DFT results

- zinc-blende GaAs (F-43m): DFT-LDA calculated band gap 0.26 eV [experiment: band gap = 1.43 eV (bulk)]
- 2H-SiC (P63mc), -1.5% uniaxial strain along [11-20], other dimensions held: PBE0@PBE calculated band gap 3.69 eV [experiment: unstrained SiC (2H, P63mc): band gap = 3.3 eV (indirect)]
- Ga2AlP3 (Cc): HSE06@PBE calculated band gap 2.29 eV
- BN₂Sc (R3m, #160): DFT (PBEsol) calculated band gap 2.46 eV
- NbO₁₀Ta₃ (Amm2, #38), at a pressure of 3 GPa: DFT (r2SCAN) calculated band gap 3.42 eV
- B2 RuTi, +0.8% (110) biaxial strain: DFT-LDA calculated band gap 0.00 eV [experiment: unstrained RuTi (B2, Pm-3m): band gap = 0 eV (a metal, no gap)]
- LuO₇Si₂Y (C2, #5): HSE06@PBE calculated band gap 6.64 eV
- MoO₆W (P2₁, #4), +0.75% strain applied along the [100] axis: HSE06@PBE (remark: doubtful: the cells may differ in a second way, such as a distortion that only some of them made, so their differences needn't come from the stated change) calculated band gap 3.03 eV
- AlGa₆N₇ (C2/m, #12), +1% biaxial strain parallel to (100), zero out-of-plane strain: HSE06@PBE calculated band gap 1.65 eV
- w-BN (P6₃mc, #186): GW (G₀W₀@LDA) calculated band gap 6.99 eV [experiment: BN (hexagonal, P63/mmc): band gap = 5.96 eV (indirect)]
- Ge₃Si₇Sn₂ (Cm, #8): LAK calculated band gap 0.00 eV
- tetragonal Mo₅Si₃: DFT (PBEsol) calculated band gap 0.00 eV [experiment: band gap = 0 eV (metallic, no gap)]
- SrSnO2 (P21/m), +0.75% shear strain between [001] and [010]: DFT (PBE) calculated band gap 1.76 eV
- BiI₃, atomically thin sheet: HSE06+D3(BJ) calculated band gap 3.28 eV
- AlGa₃N₄ (P4̄3m, #215): WC calculated band gap 2.26 eV [experiment: Al0.25Ga0.75N (alloy, amorphous): optical gap = 4.1 eV (film, from transmission cutoff near 300 nm, UV-visible transmission)]
- AgNaS (Pnma, #62), at a pressure of 8 GPa: HSE06@PBE calculated band gap 1.27 eV
- C₂NaO₆Y (C2, #5), +0.8% strain applied along the [100] axis: HSE06@PBE calculated band gap 6.79 eV
- HfNTi (Cmmm, #65): r²SCAN+SOC calculated band gap 0.00 eV
- Al₂CHf₄N (P3̄m1, #164): PW91 calculated band gap 0.00 eV
- thortveitite-type Mn₂O₇P₂, +1% (100) biaxial strain: AM05 calculated band gap 1.81 eV
- O₅TaV (I4mm, #107), at a pressure of 4 GPa: DFT (r2SCAN) calculated band gap 0.47 eV
- Cl₂CsK (R3̄m, #166): HSE06@PBE calculated band gap 6.34 eV
- Si₄TiW (Cmme, #67): SCAN calculated band gap 0.00 eV
- MnFe2Pd3 (P4/mmm), +3% shear strain between [001] and [100]: DFT (PBE) calculated band gap 0.00 eV